Simulation summary

Within DFT (PBEsol), neutral $\mathrm{V_{Sc}}$ in ScCoH$_3$ [Cmcm, orthorhombic] (cell size N$_{atoms}$ = 40) is found to have a mean outward shift of the defect site's first shell of neighbours of -0.106 Å and a largest shift of a host atom of 0.192 Å.
$\mathrm{In_{Sn}}$ (site 2 of 4) in Au$_5$GaSn$_4$ [P1, triclinic] (on 1 of 12 sublattice sites) was studied in HSE06 hybrid DFT (remark: doubtful: it includes the strain energy of another functional's geometry), where its substitution energy equals -0.29 eV.
$\mathrm{Sn_{Al}}$ in zinc blende AlAs (12.5% Sn doping) was studied in r2SCAN meta-GGA (remark: doubtful), where its net spin moment of the cell equals 0.306 μB and its largest spin moment on one atom equals 0.037 μB.
Within r2SCAN meta-GGA, Ta$_4$TiNb$_4$ [Fmmm, orthorhombic] is found to have a mean distance from Ti to its 8 nearest neighbours of 2.857 Å.